Computed values

With r²SCAN with HSE06 band edges, we obtain for a Ni-on-Mg substitution (Ni_Mg) in Ag2MgSiSe3S [No. 8] an emission linewidth at 300 K for hole capture by the -1 charge state of 0.25 eV.